Calculated properties

At the PBEsol level, Al₄ZrGeO₁₀ [Amm2, orthorhombic] shows an effective mass of electrons of 0.54 m_e.